* HfCuSi in Pnma: r²SCAN density 9.98 g/cm³, cohesive energy 5.61 eV/atom, states at Fermi level 0.39 per eV per atom
* CrIr$_{2}$O$_{7}$ in P4/nmm: r2SCAN+rVV10 density 7.61 g/cm³, energy above competing phases 258 meV/atom, cohesive energy 4.92 eV/atom, states at Fermi level 0.23 per eV per atom
* Ir$_{3}$Cu$_{5}$ in R-3m: r²SCAN density 14.53 g/cm³, cohesive energy 5.01 eV/atom, states at Fermi level 0.701 per eV per atom
* Zn$_{3}$WO$_{5}$ in P3: r²SCAN density 7.05 g/cm³, energy above competing phases 116 meV/atom, cohesive energy 4.64 eV/atom
* BaGa$_{2}$GeTe$_{5}$ in Ima2: r2SCAN+rVV10 density 5.49 g/cm³, energy above competing phases 25 meV/atom, cohesive energy 3.48 eV/atom
* MnCr$_{6}$VTe$_{12}$ in P312: r²SCAN density 6.25 g/cm³, energy above competing phases -6 meV/atom, cohesive energy 3.30 eV/atom, states at Fermi level 0.17 per eV per atom
* Pd$_{2}$S in P-43m: r2SCAN+rVV10 density 8.08 g/cm³, energy above competing phases 66 meV/atom, cohesive energy 4.27 eV/atom, states at Fermi level 0.54 per eV per atom
* Ti4MoC3N2 in P63/mmc: r²SCAN density 5.92 g/cm³, energy above competing phases 13 meV/atom, cohesive energy 6.91 eV/atom, states at Fermi level 0.30 per eV per atom
* La4O5 in P-3m1: r²SCAN density 6.32 g/cm³, cohesive energy 6.72 eV/atom
* MoAu5P4 in P-1: r2SCAN+rVV10 density 11.51 g/cm³, energy above competing phases 233 meV/atom, cohesive energy 3.91 eV/atom, states at Fermi level 0.33 per eV per atom
* InTaN in I4/mmm: r²SCAN density 11.20 g/cm³, energy above competing phases 227 meV/atom, cohesive energy 5.73 eV/atom
* GdIn$_{3}$O$_{6}$ in P2$_{1}$2$_{1}$2$_{1}$: r²SCAN density 7.54 g/cm³, energy above competing phases 37 meV/atom, cohesive energy 5.11 eV/atom
* Cu$_{2}$ZnSnO$_{4}$ in C2/c: r2SCAN+rVV10 density 6.36 g/cm³, energy above competing phases 48 meV/atom, cohesive energy 4.40 eV/atom
* MoCoPt2 in C2/m: r²SCAN density 16.05 g/cm³, energy above competing phases 20 meV/atom, cohesive energy 5.70 eV/atom, states at Fermi level 0.70 per eV per atom
* Hg$_{2}$MnF$_{6}$ in P-1: r2SCAN+U+rVV10 density 7.41 g/cm³, energy above competing phases 27 meV/atom
* Nb$_{3}$C$_{3}$Sb in P2$_{1}$/m: r²SCAN density 7.29 g/cm³, energy above competing phases 45 meV/atom, cohesive energy 6.89 eV/atom, states at Fermi level 0.31 per eV per atom
* Li$_{2}$MnVO$_{4}$F in Pnma: r2SCAN+U density 3.28 g/cm³, energy above competing phases 43 meV/atom
* K$_{5}$HfO$_{3}$N in P2$_{1}$/c: r²SCAN density 2.27 g/cm³, energy above competing phases 38 meV/atom, cohesive energy 4.03 eV/atom, states at Fermi level 0.20 per eV per atom
* Cu2ZnGe2 in Cmmm: r²SCAN density 6.86 g/cm³, energy above competing phases 171 meV/atom, cohesive energy 3.28 eV/atom, states at Fermi level 0.23 per eV per atom
* HgBH4 in P42/mnm: r2SCAN+rVV10 density 5.03 g/cm³, energy above competing phases 146 meV/atom, cohesive energy 2.62 eV/atom
* Ga$_{2}$SbAs$_{3}$ in R3m: r2SCAN+rVV10 density 5.59 g/cm³, energy above competing phases 70 meV/atom, cohesive energy 3.23 eV/atom, states at Fermi level 0.16 per eV per atom
* FeO$_{2}$ in Pbcn: r²SCAN density 5.25 g/cm³, energy above competing phases 45 meV/atom, cohesive energy 4.83 eV/atom, states at Fermi level 0.07 per eV per atom
* Sc3InN4 in P-3m1: r²SCAN density 5.43 g/cm³, energy above competing phases 51 meV/atom, cohesive energy 5.81 eV/atom
* V$_{5}$Mn$_{2}$Zn$_{3}$ in Pmma: r²SCAN density 6.85 g/cm³, energy above competing phases 31 meV/atom, states at Fermi level 0.53 per eV per atom